{"compound": "monoclinic hafnium oxide", "space_group": "P2_1/c, #14", "system": "substitutional Te on the O site (Te_O), on the O site with 4 Hf neighbours at a mean 2.20 Å, net spin 1 μB at charge +3 and 0 μB at charge +2, in a metastable form at charge +2", "method": "hybrid DFT (HSE06)", "remark": "it has rearranged away from the named sites; one charge is never the lowest (negative U); such values missed their lab check", "energy released on relaxing charge state +3 from the equilibrium geometry of charge state +2 to its own [eV]": 1.17, "Huang–Rhys factor on the q = +3 potential energy surface, starting from the q = +2 structure": 37, "effective phonon energy at charge +3, +3/+2 configuration coordinate [meV]": 27, "energy released on relaxing charge state +2 from the equilibrium geometry of charge state +3 to its own [eV]": 1.34, "Huang–Rhys factor on the q = +2 potential energy surface, starting from the q = +3 structure": 43, "effective phonon energy at charge +2, +3/+2 configuration coordinate [meV]": 27}